Simulation summary

Q: What does vdW-DF3-opt2 give for Sc2SnN [P63/mmc]?
A: The electronic DOS in a window of about ±0.2 eV centered on the Fermi energy is 0.322 states/eV per atom.

Task: estimate the PET-MAD-S 1.6 (machine-learned potential) result for parkerite-type Bi<sub>2</sub>Pd<sub>3</sub>Se<sub>2</sub> (uniaxial strain ε = +0.75% along [001]).
Answer: total energy per atom referenced to zero strain 0.148 meV atom⁻¹ and uniaxial stress (tension positive) 0.267 GPa

Task: estimate the r2SCAN result for Au2SnBi [Amm2].
Answer: cell volume per atom 24.5 Å^3/atom

Task: estimate the PBEsol result for In<sub>5</sub>RhLu [P4/mmm, #123] (keeping the ScRhIn<sub>5</sub> lattice).
Answer: power reflection coefficient at 589 nm 58.41 %, n(589 nm) 3.229, imaginary part of the refractive index at 589 nm 3.630, n(193 nm) 1.079 and imaginary part of the refractive index at 193 nm 2.343

Task: estimate the PET-OMAD-S (machine-learned potential) result for LuCuSn2 [P4/nmm].
Answer: B<sub>0</sub> 69 GPa

Q: What does LAK give for Na2ScTiO4 [P2/m] (remark: doubtful: it includes the strain energy of another functional's geometry)?
A: The enthalpy of formation is -2.95 eV atom⁻¹.

Q: What does PBEsol give for CuNa<sub>4</sub>P<sub>2</sub> [R-3m, #166]?
A: The theoretical band gap is 0.00 eV.

Task: estimate the PBEsol result for CoIr<sub>2</sub>Zr<sub>4</sub> [R-3m, #166] (under 16 GPa).
Answer: cell volume per atom 17.2 Å^3/atom

Q: What does PBEsol give for AgLuS<sub>2</sub> [I4<sub>1</sub>md, #109] (under 6 GPa)?
A: The harmonic average of the effective mass of holes over crystal directions is 0.422 m0.

Q: What does r2SCAN+rVV10 give for CoMoNbTi [Imm2, #44]?
A: The electronic DOS in a window of about ±0.2 eV centered on the Fermi energy is 1.051 states/eV per atom and the average v<sub>F</sub> is 3.089 10⁵ m/s.

Task: estimate the r2SCAN result for tetragonal strontium stannate (under 3 GPa).
Answer: theoretical band gap 2.73 eV
Experimentally, SrSnO3 (Pnma) has an optical gap of 3.88 eV (298 K, direct allowed, undoped sample, UV-visible absorption).

Task: estimate the r2SCAN+D3(BJ) result for gallium trichloride [P-1, #2] (under 8 GPa).
Answer: lowest photon energy hν with α ≥ 10 μm⁻¹ 4.965 eV, power reflection coefficient at 589 nm 12.04 %, n(589 nm) 2.062, imaginary part of the refractive index at 589 nm 0.000, n(193 nm) 2.394 and imaginary part of the refractive index at 193 nm 0.483